First-principles data

1. amorphous In-Ga-Zn oxide (In:Ga:Zn = 1:4:1), O atom (bonded to 1 In, 1 Ga and 1 Zn; 3.66 Å from the defect) at an O vacancy (charge +2; the missing O was bonded to 1 Ga and 2 Zn; nearest metals Ga at 2.2 Å, Zn at 2.4 Å, Zn at 2.6 Å, Ga at 3.2 Å and Ga at 3.5 Å): LAK on r²SCAN geometries (remark: such values missed their lab check; a learned potential made the glass; includes a lasting rearrangement of the glass) quadrupole coupling C_Q of ¹⁷O 4.86 MHz
2. amorphous multicomponent oxide with In, Ga and Zn cations in a mole ratio of 1:1:2, O atom (bonded to 1 In and 2 Ga; 2.77 Å from the defect) at an O vacancy holding two H (charge 0; as two H on metals; the missing O was bonded to 1 Ga and 2 Zn; nearest metals Ga at 1.9 Å, Zn at 1.9 Å, Zn at 2.1 Å, Zn at 3.1 Å and Ga at 3.3 Å): LAK on r²SCAN geometries (remark: such values missed their lab check; a learned potential made the glass) quadrupole coupling C_Q of ¹⁷O 5.43 MHz